DFT results

Pd3Sn [Pmmn] by r2SCAN => unscreened Drude ħω_p 6.08 eV, minimum unscreened ħω_p over polarizations 5.24 eV, plasmonic FOM (−Re ε/Im ε) at 633 nm 0.42, solar absorptance of an opaque sample 35 %, T$_{lum}$ (film thickness 10 nm) 30 %, bandwidth of hyperbolic dispersion 0.00 eV
Mg$_4$Pd$_{15}$Bi [P4/mmm] by r2SCAN => unscreened Drude ħω_p 3.92 eV, minimum unscreened ħω_p over polarizations 3.58 eV, plasmonic FOM (−Re ε/Im ε) at 633 nm 0.27, solar absorptance of an opaque sample 35 %, T$_{lum}$ (film thickness 10 nm) 21 %, bandwidth of hyperbolic dispersion 0.00 eV